compound & space group & system & method & result & measured \\
\hline
Sn2CdSeTe2 & P3m1 & - & DFT-PBEsol & crystallographic density Dx 6.732 g/cm3; average nearest-neighbor distance 3.002 angstrom; lattice parameter a 4.321 angstrom; lattice parameter c 10.43 angstrom; average distance from the Cd site to its 6 nearest neighbors 2.952 angstrom & - \\
wurtzite aluminum arsenide & - & fixed GaAs cell & GW (G0W0 from LDA) & calculated minimum direct band gap 2.321 eV & unstrained AlAs (zincblende, F-43m): smallest direct gap = 3.1 eV (low temperature) \\